- VRuCo2 in P4/mmm: GGA-PBEsol elastic stiffness c13 208.8 GPa, elastic stiffness c33 437.2 GPa, elastic stiffness c44 211.8 GPa, Poisson's ratio ν_H in the Hill approximation 0.272, polycrystalline longitudinal sound velocity 7.072 km/s, transverse sound velocity v_t of the polycrystalline aggregate 3.959 km/s
- LaLuCu2O2S2 in P4mm: PBEsol+U elastic stiffness c13 62.22 GPa, elastic stiffness c33 122.6 GPa, elastic stiffness c44 8.92 GPa, Poisson's ratio ν_H in the Hill approximation 0.370, polycrystalline longitudinal sound velocity 4.244 km/s, transverse sound velocity v_t of the polycrystalline aggregate 1.930 km/s
- TaNi2Cu in I4/mmm: GGA-PBEsol elastic stiffness c13 193.0 GPa, elastic stiffness c33 309.0 GPa, elastic stiffness c44 117.6 GPa, polarization-averaged intraband plasma energy 2.680 eV, intraband plasma frequency ω_p (E ∥ ab) 2.839 eV, c-axis Drude plasma frequency 2.329 eV
- Sr4As2HBr in R-3m: GGA-PBEsol elastic stiffness c13 18.79 GPa, elastic stiffness c33 24.72 GPa, elastic stiffness c44 21.20 GPa, Poisson's ratio ν_H in the Hill approximation 0.245, polycrystalline longitudinal sound velocity 3.398 km/s, transverse sound velocity v_t of the polycrystalline aggregate 1.975 km/s
- SrAg2Se2 in P-3m1: GGA-PBEsol elastic stiffness c13 39.48 GPa, elastic stiffness c33 86.40 GPa, elastic stiffness c44 10.24 GPa, Poisson's ratio ν_H in the Hill approximation 0.363, polycrystalline longitudinal sound velocity 3.520 km/s, transverse sound velocity v_t of the polycrystalline aggregate 1.631 km/s
- W2IrRu in P4/mmm: HSE elastic stiffness c13 259.3 GPa, elastic stiffness c33 567.5 GPa, elastic stiffness c44 208.2 GPa, Poisson's ratio ν_H in the Hill approximation 0.288, polycrystalline longitudinal sound velocity 5.623 km/s, transverse sound velocity v_t of the polycrystalline aggregate 3.066 km/s
- CrSn2 in I4/mmm: GGA-PBEsol elastic stiffness c13 87.35 GPa, elastic stiffness c33 152.1 GPa, elastic stiffness c44 84.41 GPa, Poisson's ratio ν_H in the Hill approximation 0.261, polycrystalline longitudinal sound velocity 4.795 km/s, transverse sound velocity v_t of the polycrystalline aggregate 2.729 km/s
- MgY2Cu in P4/mmm: HSE elastic stiffness c13 37.87 GPa, elastic stiffness c33 64.70 GPa, elastic stiffness c44 40.77 GPa, Poisson's ratio ν_H in the Hill approximation 0.257, polycrystalline longitudinal sound velocity 4.510 km/s, transverse sound velocity v_t of the polycrystalline aggregate 2.580 km/s
- InBiTe2 in R3m: r²SCAN elastic stiffness c13 11.55 GPa, elastic stiffness c33 26.02 GPa, elastic stiffness c44 9.84 GPa, Poisson's ratio ν_H in the Hill approximation 0.271, polycrystalline longitudinal sound velocity 2.303 km/s, transverse sound velocity v_t of the polycrystalline aggregate 1.291 km/s
- TaIrRhIn in I-4m2: GGA-PBEsol elastic stiffness c13 192.8 GPa, elastic stiffness c33 387.4 GPa, elastic stiffness c44 98.91 GPa, polarization-averaged intraband plasma energy 2.708 eV, c-axis Drude plasma frequency 3.985 eV, ρ × λ (directional average) 28.11 10⁻¹⁶ Ω m²
- TiCoAl in I4mm: HSE elastic stiffness c13 122.1 GPa, elastic stiffness c33 216.3 GPa, elastic stiffness c44 94.20 GPa, Poisson's ratio ν_H in the Hill approximation 0.273, polycrystalline longitudinal sound velocity 7.043 km/s, transverse sound velocity v_t of the polycrystalline aggregate 3.938 km/s
- TiSiC2 in P63mc: GGA-PBEsol elastic stiffness c13 128.6 GPa, elastic stiffness c33 248.1 GPa, elastic stiffness c44 53.78 GPa, Poisson's ratio ν_H in the Hill approximation 0.320, polycrystalline longitudinal sound velocity 8.958 km/s, transverse sound velocity v_t of the polycrystalline aggregate 4.608 km/s
- TiAgAl2 in P-6m2: r²SCAN elastic stiffness c13 68.61 GPa, elastic stiffness c33 232.7 GPa, elastic stiffness c44 71.75 GPa, Poisson's ratio ν_H in the Hill approximation 0.257, polycrystalline longitudinal sound velocity 6.181 km/s, transverse sound velocity v_t of the polycrystalline aggregate 3.535 km/s
- Li2ZrCl6 in R-3: rVV10 elastic stiffness c13 7.45 GPa, elastic stiffness c33 28.31 GPa, elastic stiffness c44 6.01 GPa, Poisson's ratio ν_H in the Hill approximation 0.271
- BeHg2Zn2S5 in R3m: GGA-PBEsol elastic stiffness c13 51.19 GPa, elastic stiffness c33 146.6 GPa, elastic stiffness c44 24.73 GPa, Poisson's ratio ν_H in the Hill approximation 0.337, polycrystalline longitudinal sound velocity 4.282 km/s, transverse sound velocity v_t of the polycrystalline aggregate 2.124 km/s
- SrCu2 in P6/mmm: BEEF-vdW elastic stiffness c13 27.53 GPa, elastic stiffness c33 49.79 GPa, elastic stiffness c44 24.54 GPa, polarization-averaged intraband plasma energy 5.014 eV, intraband plasma frequency ω_p (E ∥ ab) 5.379 eV, c-axis Drude plasma frequency 4.191 eV
- Cd3Mg3S2Se4 in P-3m1: GGA-PBEsol elastic stiffness c13 46.85 GPa, elastic stiffness c33 121.5 GPa, elastic stiffness c44 40.92 GPa, Poisson's ratio ν_H in the Hill approximation 0.266, polycrystalline longitudinal sound velocity 4.818 km/s, transverse sound velocity v_t of the polycrystalline aggregate 2.719 km/s
- Na2AuH5 in I4mm: GGA-PBEsol elastic stiffness c13 13.39 GPa, elastic stiffness c33 34.48 GPa, elastic stiffness c44 13.09 GPa, Poisson's ratio ν_H in the Hill approximation 0.246, polycrystalline longitudinal sound velocity 2.992 km/s, transverse sound velocity v_t of the polycrystalline aggregate 1.736 km/s
- KMgTlF4 in I4mm: GGA-PBEsol elastic stiffness c13 29.54 GPa, elastic stiffness c33 72.41 GPa, elastic stiffness c44 10.35 GPa, Poisson's ratio ν_H in the Hill approximation 0.326, polycrystalline longitudinal sound velocity 3.743 km/s, transverse sound velocity v_t of the polycrystalline aggregate 1.901 km/s
- CsNaZnS2 in I-4m2: GGA-PBEsol elastic stiffness c13 15.50 GPa, elastic stiffness c33 38.51 GPa, elastic stiffness c44 11.82 GPa, Poisson's ratio ν_H in the Hill approximation 0.268, polycrystalline longitudinal sound velocity 3.558 km/s, transverse sound velocity v_t of the polycrystalline aggregate 2.003 km/s
- Be2SnGeP4 in I-4: GGA-PBEsol elastic stiffness c13 54.98 GPa, elastic stiffness c33 140.9 GPa, elastic stiffness c44 69.51 GPa, Poisson's ratio ν_H in the Hill approximation 0.221, polycrystalline longitudinal sound velocity 6.512 km/s, transverse sound velocity v_t of the polycrystalline aggregate 3.896 km/s
- ScCuOS in P4/nmm: GGA-PBEsol elastic stiffness c13 69.73 GPa, elastic stiffness c33 148.1 GPa, elastic stiffness c44 15.06 GPa, Poisson's ratio ν_H in the Hill approximation 0.356, polycrystalline longitudinal sound velocity 5.670 km/s, transverse sound velocity v_t of the polycrystalline aggregate 2.682 km/s
- Ru2PtIn in I4/mmm: GGA-PBEsol elastic stiffness c13 204.2 GPa, elastic stiffness c33 313.3 GPa, elastic stiffness c44 150.1 GPa, polarization-averaged intraband plasma energy 4.587 eV, intraband plasma frequency ω_p (E ∥ ab) 4.741 eV, ρ × λ (directional average) 9.312 10⁻¹⁶ Ω m²
- BaLa3 in P4/mmm: GGA-PBEsol elastic stiffness c13 13.12 GPa, elastic stiffness c33 35.02 GPa, elastic stiffness c44 17.67 GPa, polarization-averaged intraband plasma energy 4.011 eV, intraband plasma frequency ω_p (E ∥ ab) 4.161 eV, c-axis Drude plasma frequency 3.695 eV
- SrSn2Te3 in P-3m1: GGA-PBEsol elastic stiffness c13 33.56 GPa, elastic stiffness c33 64.53 GPa, elastic stiffness c44 40.73 GPa, Poisson's ratio ν_H in the Hill approximation 0.254, polycrystalline longitudinal sound velocity 3.580 km/s, transverse sound velocity v_t of the polycrystalline aggregate 2.056 km/s
- HfTiInAl in P4mm: HSE elastic stiffness c13 67.34 GPa, elastic stiffness c33 183.8 GPa, elastic stiffness c44 88.40 GPa, Poisson's ratio ν_H in the Hill approximation 0.241, polycrystalline longitudinal sound velocity 5.002 km/s, transverse sound velocity v_t of the polycrystalline aggregate 2.921 km/s
- ZrAgIn2 in P4/mmm: GGA-PBEsol elastic stiffness c13 76.84 GPa, elastic stiffness c33 154.8 GPa, elastic stiffness c44 61.52 GPa, polarization-averaged intraband plasma energy 4.463 eV, intraband plasma frequency ω_p (E ∥ ab) 4.216 eV, c-axis Drude plasma frequency 4.920 eV
- WNi3 in I4/mmm: GGA-PBEsol elastic stiffness c13 215.2 GPa, elastic stiffness c33 391.5 GPa, elastic stiffness c44 160.2 GPa, polarization-averaged intraband plasma energy 4.254 eV, intraband plasma frequency ω_p (E ∥ ab) 4.873 eV, ρ × λ (directional average) 9.629 10⁻¹⁶ Ω m²
- In2CS in P-4m2: GGA-PBEsol elastic stiffness c13 66.94 GPa, elastic stiffness c33 125.0 GPa, elastic stiffness c44 42.29 GPa, Poisson's ratio ν_H in the Hill approximation 0.311, polycrystalline longitudinal sound velocity 4.930 km/s, transverse sound velocity v_t of the polycrystalline aggregate 2.581 km/s
- Mg2Y in I4/mmm: GGA-PBEsol elastic stiffness c13 36.92 GPa, elastic stiffness c33 50.48 GPa, elastic stiffness c44 41.67 GPa, polarization-averaged intraband plasma energy 4.782 eV, intraband plasma frequency ω_p (E ∥ ab) 5.047 eV, c-axis Drude plasma frequency 4.200 eV
- MgTaN2 in R-3m: GGA-PBEsol elastic stiffness c13 105.5 GPa, elastic stiffness c33 429.1 GPa, elastic stiffness c44 133.5 GPa, Poisson's ratio ν_H in the Hill approximation 0.218, polycrystalline longitudinal sound velocity 6.876 km/s, transverse sound velocity v_t of the polycrystalline aggregate 4.128 km/s
- IrPt2Sn in P4/mmm: HSE elastic stiffness c13 189.7 GPa, elastic stiffness c33 373.3 GPa, elastic stiffness c44 113.6 GPa, Poisson's ratio ν_H in the Hill approximation 0.320, polycrystalline longitudinal sound velocity 4.591 km/s, transverse sound velocity v_t of the polycrystalline aggregate 2.361 km/s